Simulation summary

PBEsol+DMFT gives sodium manganese dioxide (space group P2/c, no. 13) (-0.75% strain applied along the [001] axis) a largest lasting moment of a d shell in the paramagnet of 3.888 μB and a largest instantaneous moment of a d shell of 3.967 μB. PBEsol+DMFT gives K₂CdTiO₄ (space group I4̄, no. 82) a largest lasting moment of a d shell in the paramagnet of 0.004 μB and a largest instantaneous moment of a d shell of 1.222 μB. PBEsol+DMFT predicts that TiGeO₄ (space group I4̄, no. 82) has a largest lasting moment of a d shell in the paramagnet of 0.000 μB and a largest instantaneous moment of a d shell of 1.207 μB. PBEsol+DMFT gives Ca₂CoZn₂ (space group Immm, no. 71) (cell parameters taken from Ca₂PdZn₂) a largest lasting moment of a d shell in the paramagnet of 0.547 μB, a largest instantaneous moment of a d shell of 1.370 μB and a mass enhancement of the quasiparticles of 1.474. PBEsol+DMFT predicts that molybdenum diarsenide (space group Cmc2₁, no. 36) (under biaxial strain of -1% in the (001) plane) has a largest lasting moment of a d shell in the paramagnet of 0.042 μB, a largest instantaneous moment of a d shell of 1.727 μB and a mass enhancement of the quasiparticles of 1.107. PBEsol+DMFT predicts that Cr₃NbHf₂N₆ (space group P3m1, no. 156) (5 GPa) has a largest lasting moment of a d shell in the paramagnet of 2.405 μB and a largest instantaneous moment of a d shell of 2.750 μB. PBEsol+DMFT gives SRO (space group P6₃mc, no. 186) (15 GPa) a largest lasting moment of a d shell in the paramagnet of 0.628 μB, a largest instantaneous moment of a d shell of 1.605 μB and a mass enhancement of the quasiparticles of 1.740. PBEsol+DMFT gives Mo2CrPdN (space group P4/mmm) a largest lasting moment of a d shell in the paramagnet of 0.863 μB, a largest instantaneous moment of a d shell of 2.219 μB and a mass enhancement of the quasiparticles of 1.489. PBEsol+DMFT predicts that Zr3TiCo4Ge4 (space group Pm) has a largest lasting moment of a d shell in the paramagnet of 0.220 μB, a largest instantaneous moment of a d shell of 1.618 μB and a mass enhancement of the quasiparticles of 1.301. PBEsol+DMFT gives CaCoS₂O₈ (space group C2/m, no. 12) (+0.5% strain applied along the [100] axis) a largest lasting moment of a d shell in the paramagnet of 2.886 μB and a largest instantaneous moment of a d shell of 2.906 μB. PBEsol+DMFT gives YFeC₂ (space group P4/nmm, no. 129) (cell parameters taken from LuFeC₂) a largest lasting moment of a d shell in the paramagnet of 0.534 μB, a largest instantaneous moment of a d shell of 1.806 μB and a mass enhancement of the quasiparticles of 1.571. PBEsol+DMFT gives PbNi₂Br₆ (space group P3̄1m, no. 162) a largest lasting moment of a d shell in the paramagnet of 1.888 μB and a largest instantaneous moment of a d shell of 1.919 μB. PBEsol+DMFT predicts that Nb₂Co₇ (space group C2/m, no. 12) (10 GPa) has a largest lasting moment of a d shell in the paramagnet of 0.349 μB, a largest instantaneous moment of a d shell of 1.740 μB and a mass enhancement of the quasiparticles of 1.534. PBEsol+DMFT predicts that Zr2V2PtSe10 (space group P3m1) has a largest lasting moment of a d shell in the paramagnet of 1.309 μB, a largest instantaneous moment of a d shell of 2.121 μB and a mass enhancement of the quasiparticles of 2.116. PBEsol+DMFT predicts that LaFeCuAl₅ (space group Imm2, no. 44) has a largest lasting moment of a d shell in the paramagnet of 0.517 μB, a largest instantaneous moment of a d shell of 1.739 μB and a mass enhancement of the quasiparticles of 1.369. PBEsol+DMFT predicts that hcp Ni (space group P63/mmc) (+1.5% shear strain between [0001] and [1-100]) has a largest lasting moment of a d shell in the paramagnet of 0.333 μB, a largest instantaneous moment of a d shell of 1.041 μB and a mass enhancement of the quasiparticles of 2.314.